DFT results

Crystal	Case	Theory	Remark	Result
Al(C2H5)(dmap) adsorbed on Al-terminated Ni2Al3(10-11)	dmap: 1-dimethylamino-2-propoxide	r2SCAN+rVV10//rev-vdW-DF2	the same calculation in rev-vdW-DF2 missed its lab check	ΔE_f (vs. Al(s), CH4(g), H2O(g), NH3(g), H2(g)) 3.33 eV
Rh(100) with adsorbed PFO	-	r2SCAN+rVV10//rev-vdW-DF2	the same calculation in rev-vdW-DF2 missed its lab check	formation energy referenced to gas-phase H2O, PH3, HF and H2 -3.33 eV
Cu(CH3N(CH2)CH2CH(CH3)O) adsorbed on Al/Cu-terminated θ-CuAl2(101)	-	r2SCAN+rVV10//rev-vdW-DF2	the same calculation in rev-vdW-DF2 missed its lab check; the surface itself rearranges	ΔE_f (vs. Cu(s), CH4(g), NH3(g), H2O(g), H2(g)) 3.49 eV
Al_Ga point defect close to the interface of amorphous Al2O3 on amorphous InGaZnO4	4.0 Å into the amorphous InGaZnO4 from interface 1, at a site bonded to 4 O, Fermi level at the VBM of amorphous InGaZnO4, against fcc Al and α-Ga	HSE06	one site in one model; a hybrid's energy for a metal is a doubtful reference; not checked against measurements	E_form(q = 0) -2.72 eV
SiH2CH3 adsorbed on Si-terminated Mo3Si(110) precovered with 7.4 CH3 per nm²	1.35 nm² cell	rev-vdW-DF2	this method missed its lab check on clean surfaces; the layer has a lower arrangement that the search missed	formation energy E_f with respect to gaseous CH4, SiH4 and H2 -0.22 eV; adsorption energy relative to that on the clean surface (positive = destabilized) 0.86 eV
interstitial C close to the interfaces between SiO2 and both polar basal faces of 4H-SiC (model 3)	1.5 Å into the 4H-SiC from interface 1, the Si face, (0001), of 4H-SiC against SiO2, bonded to 2 C + 1 Si at charge +2, bonded to 1 C + 3 Si at charge -2, Fermi level at the VBM of 4H-SiC, against graphite	HSE06	one site in one model; the defect moves or rebonds away from this site; its depth differs with its charge; not checked against measurements	E_form(q = +1) 3.31 eV
interstitial Si near the interface of SiO2 on Si(001) (model 3)	0.2 Å into the amorphous SiO2 from interface 1, bonded to 2 O + 2 Si at charge +2, bonded to 1 O + 2 Si at charge 0, Fermi level at the VBM of Si, against Si	HSE06	one site in one model; not checked against measurements	E_form(q = +2) 2.73 eV; E_form(q = 0) 2.33 eV
interstitial H near the interface of orthorhombic HfO2(100) on amorphous SiO2	2.8 Å into the amorphous SiO2 from interface 2, bonded to 1 O at charge +1, bonded to 1 Hf + 1 Si at charge -1, Fermi level at the VBM of orthorhombic HfO2, against H2 molecules	r²SCAN	one site in one model; its depth differs with its charge; not checked against measurements	E_form(q = +1) -3.17 eV; E_form(q = -1) 3.80 eV
W vacancy near the interface of a-Al2O3 on single-layer WSe2	3.2 Å into the monolayer WSe2 from interface 2, at a site bonded to 6 Se, Fermi level at the VBM of monolayer WSe2, against bcc W	HISS	one site in one model; includes a wider rearrangement of the stack; the carrier is trapped on other atoms nearby; not converged with the cell's size; a broken-symmetry spin state; a hybrid's energy for a metal is a doubtful reference; not checked against measurements	E_form(q = -3) 8.63 eV
Ni(CO)3/NiAl(110) adsorption system (Al/Ni-terminated, 12.8 Al/nm² preadsorbed)	simulation cell of 0.94 nm² in the surface plane	r2SCAN+rVV10//rev-vdW-DF2	the same calculation in rev-vdW-DF2 missed its lab check on clean surfaces; the surface itself rearranges	ΔE_f [Ni(s), CH4(g), H2O(g), H2(g) reference] 5.89 eV; adsorption energy relative to that on the clean surface (positive = destabilized) 0.74 eV
near-interface Ge vacancy in SiO2/Si0.75Ge0.25(110) (Si0.75Ge0.25 pseudomorphic to Si)	2.8 Å into the Si0.75Ge0.25 from interface 1, at a site bonded to 4 Si, Fermi level at the VBM of Si0.75Ge0.25, against Ge	HSE06	one site in one model; a nearby site is lower; a lower state of another sort isn't counted; not checked against measurements	E_form(q = +1) 4.48 eV; E_form(q = -2) 5.30 eV
vacancy on the Si site near the interface of the HfO2/SiO2 layers on Si(110)	2.7 Å into the Si from interface 4, the lower (110) face of Si against SiO2, at a site bonded to 4 Si, Fermi level at the VBM of Si, against Si	HSE06	one site in one model; a nearby site is lower; a lower state of another sort isn't counted; not checked against measurements	E_form(q = 0) 3.20 eV